First-principles data

| Crystal | Symmetry | Theory | Formation energy [eV per atom] |
|---|---|---|---|
| Cd3 Mg1 Na1 P3 | P2₁/m | DFT (r2SCAN) | -0.4 |